Calculated properties

| Formula | Symmetry | Case | Functional | ΔE_sub [eV] |
|---|---|---|---|---|
| trigonal MgI₂ | P3m1 | Se_I (site 3 of 6), 1 in 24 | PET-OMat-S+D3(BJ) (machine-learned potential) | 1.73 |